According to transition-state theory on r2SCAN+rVV10, tetrakis(dimethylamido)hafnium adsorbed on Rh (111), bare (supercell area 0.99 nm², p_gas = 10 Pa) (remark: crowded by its periodic images; r2SCAN+rVV10's magnetism here may be an artefact) has a log10(θ) at adsorption-desorption equilibrium for the intact molecule, 250 °C, reactions ignored of 0.0.
According to transition-state theory on r2SCAN+rVV10, HfCl4 adsorbed on a full inhibitor layer of (tert-butyl)(dimethylamino)dimethylsilane (bound by SiMe2(tBu)(NMe2) → SiC8H20N* + ½ H2; 2.0 per nm²), less one molecule per cell, on W (110), bare (surface cell area 1.48 nm²) (remark: not checked against measurements; with estimated vibrations) has an Arrhenius parameter Ea of molecular desorption at 250 °C of 3.35 eV, a log₁₀ of the Arrhenius prefactor for desorption of the intact molecule, in s⁻¹, at 250 °C of 18.3, a log10 of the rate coefficient for molecular desorption in s⁻¹ at 150 °C of -21.6, a log10 of the rate coefficient for molecular desorption in s⁻¹ at 250 °C of -14.0 and a log10 of the rate coefficient for molecular desorption in s⁻¹ at 350 °C of -8.8.
According to r2SCAN+rVV10, the reaction O-H* + Hf(MeCp)2Me2 → O-Hf(MeCp)Me2* + MeCpH (Hf(MeCp)2Me2 = dimethylbis(methylcyclopentadienyl)hafnium) on amorphous MoO3 with 4.1 OH/nm² (model of the native oxide on Mo) (surface cell area 1.46 nm²) (remark: this method missed its lab check on barriers; from a constrained structure, not a true saddle; one patch of a glass that a learned potential made) has an activation barrier from the adsorbed state of 0.94 eV and a saddle-point energy relative to the isolated reactants of -0.06 eV.
According to transition-state theory on HSE06-D3(BJ)//r2SCAN+rVV10, the reaction Ru(tmm)(CO)3 → Ru(tmm)(CO)2* + CO (Ru(tmm)(CO)3 = tricarbonyl(trimethylenemethane)ruthenium) at a full inhibitor layer of butylphosphonic acid (bound by BuPO3H2 → PC4H10O3* + H*; 2.8 per nm²) on native cobalt oxide, modelled as wurtzite CoO(0001) with 5.7 bridging OH/nm² (supercell area 1.40 nm², p_gas = 10 Pa) (remark: not checked against measurements; with estimated vibrations) has a log10 of the rate constant from the adsorbed state in s⁻¹ at 250 °C of -9.9.
At the r2SCAN+rVV10 level, the reaction Ru(tmm)(CO)3 → Ru(CO)3* + tmm* (Ru(tmm)(CO)3 = tricarbonyl(trimethylenemethane)ruthenium) on Mo(110), with half a layer of O in threefold hollows (2×1) (1.12 nm² cell) (remark: not checked against measurements) shows a reaction energy to the adsorbed products relative to the separated reactants (annealed surface) of -1.24 eV.
At the transition-state theory on optB88-vdW//r2SCAN+rVV10 level, the reaction MoCl5 → MoCl4* + Cl* at a full inhibitor layer of CF3C2H4SH (bound by CF3C2H4SH → C3H4SF3* + ½ H2; 5.6 per nm²), less one molecule per cell, on bare TiN(100) (1.78 nm² cell, gas at 10 Pa) (remark: not checked against measurements; a product has no bond to the surface, and might desorb; with estimated vibrations) shows a log kb (base 10, backward reaction, s⁻¹) at 400 °C of -0.6.
At the transition-state theory on r2SCAN+rVV10 level, the reaction Cl* + HfCp(NMe2)3 → NMe2* + Hf(C5H5)Cl(NMe2)2 (HfCp(NMe2)3 = (cyclopentadienyl)tris(dimethylamido)hafnium) on chlorinated monoclinic HfO2(-111), with 2.3 terminal Cl and 6.9 bridging Cl per nm² (1.31 nm² cell, gas at 10 Pa) (remark: this method missed its lab check on sticking probabilities; includes the strain of a crowded layer) shows a log10 of the net turnover frequency in s⁻¹ at 150 °C, neglecting competing reactions of -19.4, a log10 of the net turnover frequency in s⁻¹ at 250 °C, neglecting competing reactions of -16.5, a log10 of the net turnover frequency in s⁻¹ at 350 °C, neglecting competing reactions of -14.5 and a log10 of the net turnover frequency in s⁻¹ at 450 °C, neglecting competing reactions of -13.0.
At the transition-state theory on rev-vdW-DF2//r2SCAN+rVV10 level, the reaction C4H11O3Si* + H2 → Si(nBu)(OH)3 + H* at a full inhibitor layer of butyltrihydroxysilane (bound by Si(nBu)(OH)3 → SiC4H11O3* + ½ H2; 5.1 per nm²) on Ru (0001), bare (supercell area 1.57 nm², p_gas = 10 Pa) (remark: r2SCAN+rVV10 missed its lab check on layers' densities and losses; other bonds change too) shows a log kb (base 10, backward reaction, s⁻¹) at 250 °C of 12.0, an activation energy from the local Arrhenius slope for gaseous product desorption at 250 °C of 1.08 eV and a common logarithm of k_des in s⁻¹ for the volatile product at 250 °C of 12.7.